DFT results

* H_i in amorphous InGaZnO4 with a low mass density of 4.75 g/cm³, site-averaged (3 sites) with 1 In + 1 Zn in the surrounding shell: HSE06 (remark: a learned potential made the glass; not checked against measurements; in r2SCAN it would probably ionise first at some sites) lowest saddle-point energy relative to the initial site for one H hop between metals, q = -1 0.56 eV